Simulation summary

[ωB97M-V//r²SCAN+rVV10 with a CCSD(T) cluster correction] OH-terminated α-cristobalite SiO2(101), 4.9 single SiOH/nm², reaction O-SiH2(NEt2)* → O-SiH3* + EtN=CHMe (β-hydride elimination; following O-H* + SiH2(NEt2)2 → O-SiH2(NEt2)* + HNEt2; the grafted Si is bonded to one O of the surface), lateral cell area of 1.63 nm² (remark: not checked against measurements; a lower path may exist): activation energy = 3.01 eV, reverse activation energy from the adsorbed products = 1.65 eV
[HSE06-D3(BJ)//r²SCAN+rVV10] otherwise H-terminated Si(111), reaction CH3* + H* → CH4(g) (recombinative desorption) at two neighbouring top atoms (Si-CH3 and Si-H), lateral cell size 1.15 nm² (remark: r2SCAN+rVV10 missed its lab check on barriers; a state with two lone dangling bonds may have a lower, spin-polarized form): activation energy = 3.15 eV, reverse activation energy relative to the adsorbed products = 1.16 eV